Computed values

* YHf2N3 (Immm), neutral Hf-on-Y antisite, 30-atom cell: BEEF-vdW DOS within ~0.4 eV of E_F 0.278 states/eV per atom